Simulation summary

DD-PBE0 on HSE06 geometries run on ZrSiO4 (space group I41/amd), H_i-H_i pair, +1 charge state, S = 1/2, symmetry close to C1 (remark: this charge is never the stable one) finished: N↑ − N↓ summed over all H atoms = 0.02 electrons, N↑ − N↓ summed over all O atoms = 0.22 electrons, N↑ − N↓ summed over all Si atoms = 0.02 electrons, N↑ − N↓ summed over all Zr atoms = 0.74 electrons
PBEsol on HSE06 geometries run on rock-salt MgO, H_i-Ti_Mg pair, 0 charge state, S = 1/2, symmetry close to Cs finished: N↑ − N↓ summed over all H atoms = 0.02 electrons, N↑ − N↓ summed over all Mg atoms = 0.03 electrons, N↑ − N↓ summed over all O atoms = 0.11 electrons, N↑ − N↓ summed over all Ti atoms = 0.84 electrons
PBEsol on HSE06 geometries run on alpha-quartz SiO2 (space group P3221), H_i-S_O pair, 0 charge state, S = 1/2, symmetry close to C1 (remark: this charge is never the stable one) finished: N↑ − N↓ summed over all H atoms = 0.68 electrons, N↑ − N↓ summed over all O atoms = 0.13 electrons, N↑ − N↓ summed over all S atoms = 0.17 electrons, N↑ − N↓ summed over all Si atoms = 0.03 electrons
hybrid DFT (HSE06) run on cubic Y2O3 (space group Ia-3), H_i-H_i pair, +1 charge state, S = 1/2, symmetry close to C1 (remark: this charge is never the stable one) finished: N↑ − N↓ summed over all H atoms = 0.60 electrons, N↑ − N↓ summed over all O atoms = 0.40 electrons, N↑ − N↓ summed over all Y atoms = 0.00 electrons
PBEsol on HSE06 geometries run on HfZrO4 (space group Pc), Sc on Hf's site next to interstitial H, polar orthorhombic phase, Hf and Zr in alternate (001) planes, charge -1, spin 1/2, about C1 symmetry (remark: this charge is never the stable one) finished: N↑ − N↓ summed over all H atoms = 0.17 electrons, N↑ − N↓ summed over all Hf atoms = 0.11 electrons, N↑ − N↓ summed over all O atoms = 0.28 electrons, N↑ − N↓ summed over all Sc atoms = 0.01 electrons, N↑ − N↓ summed over all Zr atoms = 0.44 electrons